DFT results

Within GGA-PBEsol, LaYN2 (No. 123) (periodic 1/1 multilayer) is found to have a N(E) within ~0.4 eV of EF of 0.195 states/eV per atom.
Hf2B (No. 166) was studied in r²SCAN, where its N(E) within ~0.4 eV of EF equals 0.533 states/eV per atom.
Within TM, HfRu2Cu (No. 123) is found to have a N(E) within ~0.4 eV of EF of 1.024 states/eV per atom.
Within r²SCAN, La2Ir3NiAs2P2 (No. 3) (periodic 2/2 multilayer) is found to have a N(E) within ~0.4 eV of EF of 0.549 states/eV per atom.
AgPSe (No. 62) was studied in r²SCAN (remark: doubtful: the average over energy may be far from the value at the Fermi level itself, and can even change the other way), where its N(E) within ~0.4 eV of EF equals 0.117 states/eV per atom.
ordered NdCd0.5Hg0.5 (No. 123) (periodic 1/1 multilayer) was studied in r²SCAN+SOC (remark: doubtful: differences from other cells or methods may come from unequal k-meshes, smearings or other settings), where its N(E) within ~0.4 eV of EF equals 2.032 states/eV per atom, its highest spin moment of any atom equals 3.136 Bohr magnetons and its magnitude of the largest atomic orbital magnetic moment equals 1.110 Bohr magnetons.
Within GGA-PBEsol, In4HgSeS2 (P2/m) is found to have a N(E) within ~0.4 eV of EF of 0.364 states/eV per atom.
Within HSE, ordered TiIrSi0.5Ge0.5 (No. 31) is found to have a N(E) within ~0.4 eV of EF of 0.502 states/eV per atom.
Within vdW-DF2, ordered Mg2.5Cd2.5Y (No. 47) (periodic 1/1 multilayer) is found to have a N(E) within ~0.4 eV of EF of 0.536 states/eV per atom.
Within GGA-PBEsol, Ca2Ir2In (Immm) is found to have a N(E) within ~0.4 eV of EF of 0.504 states/eV per atom.
Within WC, LaWN2 (P4/mmm) is found to have a N(E) within ~0.4 eV of EF of 0.334 states/eV per atom.
Within GGA-PBEsol, TiCoPdIn (No. 129) is found to have a N(E) within ~0.4 eV of EF of 0.685 states/eV per atom, a near-EF spin polarization of 15.47 % and a highest spin moment of any atom of 0.571 Bohr magnetons.
ordered Ti3Te0.5S0.5 (No. 38) (periodic 1/1 multilayer) was studied in r²SCAN, where its N(E) within ~0.4 eV of EF equals 0.819 states/eV per atom.
MoIr3 (P63/mmc) was studied in TM, where its N(E) within ~0.4 eV of EF equals 0.646 states/eV per atom.
CrWB8 (No. 10) (periodic 1/1 multilayer) was studied in MN12-SX, where its N(E) within ~0.4 eV of EF equals 0.083 states/eV per atom.
PtGe2 (No. 58) was studied in r²SCAN, where its N(E) within ~0.4 eV of EF equals 0.361 states/eV per atom.